First-principles data

SiH3 adsorbed on Si-terminated PtSi(011) (axes b < a < c) precovered with 15.8 Si per nm², 1.58 nm² cell by rev-vdW-DF2 (remark: this method missed its lab check on clean surfaces; the surface itself rearranges; the layer rearranges into a lower form than its reference; the search may have missed a lower arrangement of the layer) → formation energy (reference species: SiH₄(g), H₂(g)) -0.87 eV, shift in adsorption energy vs. the clean surface (positive if weaker) 0.03 eV